gas-phase oxidative addition WCp2 + CH3OH → WH(CH3O)Cp2
functional: r2SCAN-D4//ωB97X-D3(BJ)
remark: the same calculation in ωB97M-V missed its lab check on transition metals' reaction enthalpies; strong spin-orbit coupling is left out
heat of reaction ΔH at 298 K: -164.3 kJ/mol

low quartz (SiO2), fluorine-on-oxygen substitution (F(O)), charge -1, C1 symmetry, atom: the defect's F, with 1 Si as neighbours
functional: RPBE at r2SCAN's lattice
Einstein frequency along the stiffest axis (all other atoms fixed): 514 cm^-1

tetragonal (P4mm) PbTiO3(001) sandwiched between short-circuited Pt(001) electrodes, 17 cation planes thick, ending in PbO, fcc Pt strained to fit the film, abrupt single-domain model, with La in place of all the outermost cations at its top interface, polarized toward the top interface
functional: PBEsol with a finer k-mesh on r2SCAN+rVV10 geometries
remark: the same calculation in HSE06 missed its lab check; carriers spilled into the film in r2SCAN+rVV10, so barriers and fields reflect a pinned band edge, not the interface
electron barrier Φ_e at the interface with negative bound polarization charge: 0.95 eV
electron injection barrier at the electrode to which the polarization points: -0.32 eV
depth of the valence-band maximum below the electrode Fermi level (P away from the interface): 0.66 eV
hole barrier height for polarization directed toward the interface: 1.93 eV

O-covered TiN(111) (1 ML O in the sites the next N layer would occupy), 1/3 of the O carrying H, reaction O-H* + MoO2Br2 → O-MoO2Br* + HBr, 10 Pa gas pressure, 0.93 nm² cell
functional: transition-state theory on r2SCAN+rVV10
remark: this method missed its lab check on sticking probabilities; a structure isn't fully relaxed; the path was followed in a higher electronic state
log10 k_r (reverse reaction, k_r in s⁻¹) at 250 °C: 10.1

(111)-oriented polar orthorhombic Hf0.5Zr0.5O2 (space group Pca2_1) between short-circuited (0001)-oriented ruthenium electrodes, 4 cation planes thick, ordered alloy, hcp Ru strained to fit the film, abrupt single-domain model, polarization counted from cubic fluorite, at the interface that the polarization points away from
functional: r2SCAN+rVV10
remark: not checked against measurements
interlayer spacing between the last cation layer of the film and the first electrode layer: 2.90 Å
vertical buckling in the electrode's terminating layer at the interface: 0.15 Å
net Bader charge on the half of the electrode adjacent to the interface: 1.39 e/nm²
mean Bader charge q_Bader of the film's outermost O: -1.24 e
maximum protrusion of film oxygen beyond the film's outermost cations: 0.99 Å

gas-phase dissociative electron attachment e⁻ + SiMe2(SMe) → SiMe2 + SMe⁻
functional: PBE0-D3(BJ)//ωB97X-D3(BJ)
remark: not checked against measurements
thermochemical onset at 0 K: 1.18 eV

the gas-phase dissociative electron attachment e⁻ + OsH → Os + H⁻
functional: CCSD(T)//ωB97X-D3(BJ)
remark: not checked against measurements
thermochemical onset at 0 K: 1.77 eV

wet-chemical oxidation by aqueous HO2⁻ of the Si-H bond in Si(OH)3-H, microsolvated by 3 additional H2O, c(etchant) = 1 mol/L, oxidation in multiple steps
functional: B3LYP-D4/C-PCM
remark: this method missed its lab check
increase in Gibbs energy at 25 °C across the pair of points setting the barrier in ωB97M-V: 62.3 kJ/mol

CoSi2(111) (bare, Si-Co-Si termination), C atom (in C2H6ClSi; bonded to 3 H and Si; one of 2 alike) of reacted SiMe2Cl2 (split into C2H6ClSi (on Co) and Cl (on Co and Si)), adsorbed at an areal density of 0.91/nm²
functional: r2SCAN ΔSCF on r2SCAN+rVV10 geometries
remark: its lab check passed, but had no case like this; other products may be lower
Fermi-referenced C 1s XPS binding energy calibrated to a single measured peak: 283.04 eV

amorphous InGaZnO4 (cooled at 3 K/ps), O atom (bonded to 2 In, 1 Ga and 1 Zn; 3.24 Å from the defect) at an O vacancy holding one H (charge +1; as H on metal; the missing O was bonded to 3 In and 1 Zn; nearest metals Zn at 2.0 Å, In at 2.0 Å, In at 2.7 Å, In at 3.1 Å and Ga at 3.3 Å)
functional: HSE06 on r2SCAN geometries
remark: such values missed their lab check; a learned potential made the glass
C_Q(¹⁷O): 1.71 MHz

(110) surface of molybdenum with a 2×1 superstructure of oxygen in threefold hollows at half-monolayer coverage, O atom (bonded to H and C, and to 2 Mo of the surface) of intact adsorbed hexafluoroacetylacetone (enol), adsorbed at an areal density of 0.89/nm²
functional: PBEsol ΔSCF on r2SCAN+rVV10 geometries
remark: not checked against measurements; at best metastable, as a reacted form is lower
core-level O 1s binding-energy shift (relative to O bonded to H and C in gaseous Hhfac, after adding the adsorbate-free surface's work function): -1.41 eV

bixbyite In2O3 in Ia-3, Re on In's site, on the 24d site with 6 O neighbours at a mean 2.19 Å
functional: r2SCAN with HSE06 band edges
remark: a lower state may be missing; such peaks were too low in GaN
peak emission energy E_em for hole capture at charge +2 (if radiative): 0.64 eV

Si(100)-(2×1), with one F on each dimer atom, etch step (*Ge)SiF3 → *GeF + SiF2(g) (SiF2 leaving; once the site has reacted with 2 F2; Ge in place of three of the site's Si neighbours), 1.18 nm² cell
functional: transition-state theory on r2SCAN+rVV10
remark: this method missed its lab check on barriers; a higher saddle may lie on the way; the products lie above the transition state; the saddle may be that of another motion
log10 of the barrier-crossing rate constant in s⁻¹ at 25 °C: -34.7
log10 of the barrier-crossing rate constant in s⁻¹ at 250 °C: -13.5
log10 of the barrier-crossing rate constant in s⁻¹ at 600 °C: -2.2

monoclinic HfO2 in P21/c, interstitial Ru, charge -1, spin 1/2, about C1 symmetry, nucleus: O with 3 Hf at 2.06 to 2.14 Å, 2.83 Å from the atom with the most spin
functional: HSE06
remark: this charge is never the stable one
p contribution to the site's PAW-sphere spin magnetisation: 0.015 electrons

reaction Cu(acac)2* → Cu(acac)* + acac* on Al-terminated θ-CuAl2(001) precovered with 3.8 CH3 per nm², 1.83 nm² cell, acac: acetylacetonate
functional: harmonic transition-state theory on rev-vdW-DF2
remark: this method missed its lab check on clean surfaces' barriers; the surface itself rearranges; it may split as it lands; the barrier may be far too high, as the path may not begin at the reactant's lowest pose; the layer rearranges into a higher form than its reference, and a lower one may exist; the search may have missed a lower arrangement of the layer; an earlier saddle may be higher; may be too fast, as any rise to the separated fragments isn't counted
log10 k_fwd (s⁻¹) at 200 °C: 8.1
log10 k_fwd (s⁻¹) at 300 °C: 9.0
log10 k_fwd (s⁻¹) at 400 °C: 9.6

decomposition of W(CH3)6(g) into W(s) and 6 CH3(g)
functional: ωB97M(2) with measured sublimation enthalpies
remark: the same calculation in ωB97M-V missed its lab check
heat of reaction at 298 K (ΔH): 6.88 eV

hexagonal Co in P6_3/mmc, #194, interstitial oxygen atom (O(i)), FM, most stable site, O with 6 Co neighbors, O chemical potential from H2O/H2
functional: PBEsol on rescaled RPBE geometries
remark: the same calculation in RPBE missed its lab check on heats of solution
energy of solution ΔE_sol (ZPE not included): 2.52 eV
heat of solution with the ZPE correction calculated in RPBE: 2.30 eV

AbA AbA-stacked MoSe2 bilayer at 0° twist, P = 0.5 GPa along the layer normal, ABC notation starting at the bottom, uppercase for anion sites
functional: LDA
remark: not checked against measurements
GSFE (enthalpy) w.r.t. AbA BcB stacking: 95.57 meV per unit cell
interlayer distance between facing atomic planes: 3.699 Å

gas-phase dissociative electron attachment e⁻ + TeMe(SH) → Te(SH) + CH3⁻
functional: PBE0-D3(BJ)//ωB97X-D3(BJ)
remark: not checked against measurements
thermochemical onset at 0 K: 2.22 eV

amorphous indium gallium oxide with an atomic In:Ga ratio of 3:1, 108 O atoms, quenched sample no. 3, free of defects
functional: r2SCAN
remark: such values missed their lab check; a learned potential made the glass
site-averaged absolute value of C_Q for ¹⁷O (all O sites): 3.51 MHz
mean absolute ¹⁷O quadrupolar coupling constant C_Q over the 52 sites coordinated by 3 metal atoms: 4.62 MHz
mean absolute ¹⁷O quadrupolar coupling constant C_Q over the 56 sites coordinated by 4 metal atoms: 2.48 MHz

free-standing 2H-WS2 monolayer containing Nb_W beside V_S
functional: rev-vdW-DF2
remark: a lower bound, as the guest's own compounds aren't counted; not checked against measurements
E_f (q = 0, W-rich, μ_Nb = μ(bcc Nb)): 1.16 eV
E_f (q = 0, S-rich, μ_Nb = μ(bcc Nb)): -0.08 eV

one cobalt atom on free-standing graphene with a six-atom hole (one ring) whose 6 rim atoms are replaced by oxygen
functional: rev-vdW-DF2 on r2SCAN+rVV10 geometries
remark: the same calculation in r2SCAN+rVV10 missed its lab check
depth of the deepest binding site below the free-atom energy (positive if bound): 1.07 eV
relative energy of the permeation transition state (reference: isolated atom): -0.25 eV
ΔE at the most stable site, relative to an adatom on the defect-free sheet: -0.29 eV
energy relative to an adatom on the pristine sheet at the transition state for passing through: 0.53 eV

La- and F-doped o-HfO2 (Pca2₁), La on 12.5% of cation sites and F on 6.25% of anion sites, σ = 0, one Hf28La4O60F4 SQS supercell, coherent polarization reversal with polar/spacer layer exchange
functional: r2SCAN
remark: the same calculation in r2SCAN+rVV10 missed its lab check; another path to the same state is lower; real films switch at far lower fields
ideal coercive field from the steepest point of the switching energy profile, forward: 11.8 MV/cm
backward intrinsic coercive field (maximum-slope estimate from the switching path): 9.0 MV/cm

a free-standing (101) film of 6 cation layers cut from tetragonal (P42/nmc) HfO2, indexed on a 3.6 × 3.6 × 5.2 Å cell, bare, doped with 2 La for Hf and 1 O vacancy per 45 Å² cell, dopants in the second cation layer
functional: r2SCAN on r2SCAN+rVV10 geometries
remark: the same calculation in r2SCAN+rVV10 missed its lab check; the doped film is only metastable; includes the doped film's leaving its phase with the dopants in the middle
E_seg(La) relative to mid-slab sites (negative if the segregated site is preferred): 0.237 eV per La

amorphous Si3N4 with 4.3 NH2 and 4.3 NH per nm², carrying the product of Ru(tmm)(CO)3 → Ru(tmm)(CO)2* + CO, reaction Ru(tmm)(CO)2* + H2 → RuH(CO)2(tmm·H)* (and then RuC6H8O2 leaves to the gas), 10 Pa gas pressure, 1.16 nm² cell
functional: transition-state theory on rev-vdW-DF2//r2SCAN+rVV10
remark: not checked against measurements; its edge-sharing tetrahedra may be unusually reactive; one patch of a glass that a learned potential made; the slab has a lower form
log k (base 10, k in s⁻¹) for the surface reaction from the adsorbed state at 250 °C: 3.0

Si substituting for Mo at the coincidence interface of tetragonal MoSi2(110) with N-terminated wurtzite AlN(000-1), 0.71 nm² per antisite atom, 4:9 surface unit cells, rotation angle 0.1°, misfit strains of -2.8% and -3.1% taken up by AlN
functional: PBEsol
remark: the same calculation in r2SCAN missed its lab check; an idealized interface, with no sites tried inside the AlN; the conductor would break within itself first; the fracture surfaces are metastable
ΔW_sep per antisite (Rice–Wang), antisite on the MoSi2 fracture surface, negative if embrittling: -2.00 eV

cubic Cu in Fm-3m, #225, S–vacancy complex, vacancies in thermal equilibrium, H2S and H2 partial pressures of 1 bar each, neglecting compound formation
functional: PBEsol on rescaled r2SCAN geometries
remark: not checked against measurements
log10 of the sulfur solubility (atoms per host atom) at 100 °C: -11.2
log10 of the sulfur solubility (atoms per host atom) at 400 °C: -6.8
log10 of the sulfur solubility (atoms per host atom) at 800 °C: -4.6

amorphous In-Ga-Zn oxide (In:Ga:Zn = 1:2:1), Ga atom (bonded to 4 O; 3.81 Å from the defect) at an O vacancy holding two H (charge +2; as one H on metal and a hydroxyl; the missing O was bonded to 2 In, 1 Ga and 1 Zn; nearest metals Zn at 2.0 Å, Ga at 2.1 Å, In at 2.5 Å, In at 2.9 Å and Ga at 3.2 Å)
functional: LAK on r2SCAN geometries
remark: such values missed their lab check; a learned potential made the glass
⁷¹Ga quadrupolar coupling constant C_Q: 15.1 MHz

dissociative electron ionisation of an isolated TaF3 molecule giving neutral TaF2, F⁺ and 2 outgoing electrons
functional: CCSD(T)//ωB97X-D3(BJ)
remark: not checked against measurements; a ground state's spin is unsure
thermochemical onset at 0 K: 23.92 eV

gaseous HOB(OH)B(O)OH
functional: ωB97M-V//ωB97X-D3(BJ)
remark: not checked against measurements
EA_ad: 2.94 eV

AlBr2Cl adsorbed on Al-terminated Al3Ta(110)
functional: detailed balance with unit sticking on RPBE//rev-vdW-DF2
remark: the same calculation in rev-vdW-DF2 missed its lab check on binding energies
common logarithm of the desorption rate coefficient k_des in s⁻¹ at 200 °C: 2.3
common logarithm of the desorption rate coefficient k_des in s⁻¹ at 300 °C: 4.9
common logarithm of the desorption rate coefficient k_des in s⁻¹ at 400 °C: 6.6

dissociative attachment of a free electron to MgI(OH) (gas phase, products Mg(OH)⁻ and I)
functional: r2SCAN-D4//ωB97X-D3(BJ)
remark: not checked against measurements
thermochemical onset at 0 K: 2.40 eV